DFT results

- thortveitite-type scandium disilicate: PBE0 computed energy band gap 7.2 eV
- RuIrLa₄Ca₄ in #139, +1% (001) biaxial strain, out-of-plane dimension fixed: mBEEF computed energy band gap 0.0 eV